[DFT-r2SCAN] Pb4Sn3Se2Te5 in Cm, neutral Te vacancy (site 5 of 5), 42-atom cell, from the pure elements (remark: doubtful: it includes the strain energy of another functional's geometry): E_f = 2.16 eV